| formula | symmetry | case | measured | functional | remark | result |
|---|---|---|---|---|---|---|
| MgHgS2 | P-4m2 | at 2 GPa | - | PBE0@PBE | - | calculated minimum vertical band gap 2.911 eV |
| orthorhombic ordered Cs<sub>0.75</sub>K<sub>0.25</sub>I | Cmmm | - | - | DFT-PBEsol | - | volume 52.6 Å³/atom |
| Nb6VAl | Pm-3 | - | - | DFT (r2SCAN) | - | electronic DOS in a window of about ±0.2 eV centered on the Fermi energy 0.999 states/eV per atom |
| trigonal GaZn<sub>5</sub> | P-3m1 | - | - | hybrid DFT (HSE06) | - | electronic DOS in a window of about ±0.2 eV centered on the Fermi energy 0.248 states/eV per atom |
| MgSnTe2 | R-3m | at 0.5 GPa | - | DFT-PBEsol | - | volume 28.3 Å³/atom |
| KCaIrH6 | F-43m | - | - | hybrid DFT (HSE06) | - | B<sub>0</sub> 40 GPa |
| monoclinic Cr<sub>2</sub>GaC | C2/m | - | - | DFT-PBEsol | doubtful: it relaxed to a cell whose proportions differ from the given one's by over 8% | volume 11.0 Å³/atom |
| L12 MnNi3 | Pm-3m | +1.6% biaxial strain in the (001) plane, other dimensions held | unstrained Ni0.75Mn0.25 (Pm-3m): saturation moment per atom 1.02 μB (atomically ordered) | TM | - | magnetization M 1.31 μB/atom |
| GeSiC2 | P-4m2 | at 5 GPa | - | r2SCAN0 | - | calculated energy gap 3.24 eV |
| monoclinic Be<sub>2</sub>Zn<sub>3</sub>CdSe<sub>2</sub>Te<sub>4</sub> | C2 | - | - | hybrid DFT (HSE06) | without LO-TO splitting | highest phonon wavenumber at q = 0 (without LO–TO splitting) 466 cm-1 |
| Cd6SeS3Te2 | C2 | - | - | BEEF-vdW | - | formation energy per atom -0.57 eV per atom |
| rhombohedral Mg<sub>2</sub>ScAl<sub>3</sub>O<sub>8</sub> | R-3m | - | - | PET-MAD-S 1.6 (machine-learned potential) | - | transverse sound velocity v<sub>t</sub> of the polycrystalline aggregate 5.206 km/s; elastic Debye temperature θ<sub>D</sub> 799.3 K |
| rhombohedral Ba<sub>2</sub>IrCu | R3m | under 2 GPa | - | optB88-vdW | without LO-TO splitting | highest phonon wavenumber at q = 0 (without LO–TO splitting) 194 cm-1 |
| orthorhombic BaCd<sub>2</sub>S<sub>3</sub> | Immm | - | - | PET-OMat-S (machine-learned potential) | - | frequency of the lowest Γ-point optical mode (negative values denote imaginary frequencies) -138.7 cm-1 |
| orthorhombic Ta<sub>2</sub>HfW<sub>5</sub> | Pmm2 | - | - | PET-OMAD-S (machine-learned potential) | - | formation energy per atom 0.12 eV per atom |
| Zn4SeS3F4 | P1 | - | - | hybrid DFT (HSE06) | - | calculated minimum vertical band gap 3.270 eV |
| Sc3PTe2 | I4/mmm | - | - | TM | - | electronic DOS in a window of about ±0.2 eV centered on the Fermi energy 0.433 states/eV per atom |
| orthorhombic AgBiSeF<sub>2</sub> | Cmcm | - | - | DFT (r2SCAN) | doubtful: two programs disagree under PBEsol | effective mass of electrons 0.50 m_0 |
| rhombohedral AlGeSi<sub>6</sub> | R3 | - | - | HSEsol+SOC | - | calculated energy gap 0.00 eV |
| tetragonal Rh<sub>2</sub>CuSn | P4/mmm | - | - | DFT (LDA) | - | electronic DOS in a window of about ±0.2 eV centered on the Fermi energy 0.608 states/eV per atom; average electron speed at the Fermi level 2.811 10⁵ m/s |
| monoclinic Sn<sub>2</sub>Cd<sub>2</sub>SeTe<sub>3</sub> | Pm | - | - | r2SCAN+rVV10 | - | volume 33.1 Å³/atom |
| hexagonal VSe | P6<sub>3</sub>/mmc | +2% [0001] uniaxial strain | - | hybrid DFT (HSE06) | not the ground state | calculated energy gap 1.53 eV |
| tetragonal CaZnGa<sub>3</sub> | I-4m2 | - | - | PET-MAD-S 1.6 (machine-learned potential) | - | G<sub>VRH</sub> 30.87 GPa; modulus of elasticity (Hill average) 78.89 GPa; c<sub>11</sub> 106.2 GPa; c<sub>12</sub> 27.79 GPa; c<sub>13</sub> 34.79 GPa; c<sub>33</sub> 128.4 GPa |
| HfTaGe | I4/mmm | - | - | GAM | - | volume 18.2 Å³/atom |